Simulation summary

Crystal & Symmetry & Case & Theory & Remark & Calculated bandgap [eV] \\
\hline
Fe$_{5}$Ni & P4/mmm & uniaxial [001] strain of -1.5% & HSE06 & not the ground state & 0.00 \\
AgZnAsO4 & I-4 & -0.75% biaxial strain in the (001) plane & HISS & - & 3.68 \\
In$_{2}$RhY & Cmcm & - & PBEsol & - & 0.00 \\
Heusler InPd$_{2}$Sc & - & constrained to the TiPd$_{2}$In lattice & HSE06 & - & 0.00 \\
Au$_{2}$BaO$_{4}$ & I4$_{1}$/a & uniaxial [001] strain of +2.4% & PBE0 & - & 3.69 \\
BeMgTe$_{4}$Zn$_{2}$ & P3m1 & - & HISS+SOC & - & 2.65 \\
tetragonal SiS2 & I-42d & - & HSE06 & - & 4.22 \\
Cd$_{3}$S$_{4}$TeZn$_{2}$ & Imm2 & - & optB88-vdW & - & 0.30 \\